Simulation summary

Crystal & Symmetry & System & Theory & Result & expt. \\
\hline
SrGd2Nb2O9 & Cmc21 & - & PBE+U & magnetic moment 0.0 Bohr magnetons per atom & - \\
HfSiC$_{2}$ & P6$_{3}$mc, #186 & - & r2SCAN & theoretical direct gap E$_{g}$,dir 1.328 eV & - \\
Sc$_{2}$In$_{2}$Al$_{3}$N$_{7}$ & R3m, #160 & - & CHGNet 0.3.0 (machine-learned potential) & volume per atom 11 Å³ per atom & - \\
ordered Sn$_{0.25}$Si$_{0.75}$ & Fmm2, #42 & under uniaxial strain of +1% in the [001] direction & LDA & volume per atom 24 Å³ per atom & - \\
SnWO$_{5}$ & Pmn2$_{1}$, #31 & under uniaxial strain of -2.4% in the [001] direction & PBE & harmonic average of the effective mass of holes over crystal directions 3.171 m_e & - \\
WZ AlAs & - & - & PBE0@PBE & theoretical energy band gap 3.0 eV & AlAs (F-43m): band gap 2.17 eV (300 K) \\
ordered Cd$_{0.75}$Hg$_{0.25}$S$_{0.5}$Se$_{0.5}$ & Pmm2, #25 & - & PBEsol & compression modulus 57 GPa & - \\
PrCrSe$_{3}$ & Pm-3m, #221 & - & PBEsol & density 6.454 g/cm³; ⟨d$_{NN}$⟩ 2.599 Å; lattice parameter a 4.800 Å; average nearest-neighbor distance at the 2-coordinate Se site 2.400 Å & - \\